DFT results

Rh(Me-amd)(CO)2 + PH3 → RhH(Me-amd)(PH2)(CO)2 (oxidative addition, gas phase), Me-amd: N,N'-dimethylacetamidinate; ωB97X-D3(BJ); P-H distance (broken bond, in the product) 2.74 Å; P-H Mayer bond order (broken bond, in the product) 0.04; Rh-P distance (new bond in the product) 2.36 Å; Rh-P Mayer bond order (new bond in the product) 0.92; Rh-H distance (new bond in the product) 1.56 Å; Rh-H Mayer bond order (new bond in the product) 0.86